Calculated properties

the europium magnesium germanide EuMgGe (space group Pnma, orthorhombic) was studied in r²SCAN+U, where its average europium spin moment with its induced spin polarisation included equals 6.99 Bohr magnetons.

the magnesium vanadium chloride Mg₂VCl₆ (space group C2/m, monoclinic) was studied in r²SCAN+U+rVV10, where its average vanadium spin moment with its induced spin polarisation included equals 3 Bohr magnetons.

the lithium nickel osmium oxide Li₄NiOsO₆ (space group C2, monoclinic) was studied in r²SCAN+U, where its average nickel spin moment with its induced spin polarisation included equals 2 Bohr magnetons and its average osmium spin moment with its induced spin polarisation included equals 2 Bohr magnetons.

EuPo (europium polonide) (space group Fm3̄m, cubic) was studied in r²SCAN+U, where its average europium spin moment with its induced spin polarisation included equals 6.98 Bohr magnetons.